formula	symmetry	theory	volume per atom [A^3/atom]
Pt₃Cs₂Se₄	Fmmm	r²SCAN	30.0
ZrNbGaC	P-6m2	LDA	14.8